Computed values

crystal  space group  theory  bulk modulus [GPa]
lanthanum rhodium oxide LaRhO₃  Pnma  r2SCAN  191
Zr₆GeP₂  P6̄2m  r2SCAN  139